Formula & Symmetry & Case & Method & Lowest optical-branch frequency at the BZ center (negative for an imaginary mode) [1/cm] \\
\hline
A15 AuTa3 & - & uniaxial [001] strain of +0.5% & HSE & 77.34 \\
Tl2AgAsTe2 & I-4m2 & - & PET-MAD-S 1.6 (machine-learned potential) & 22.05 \\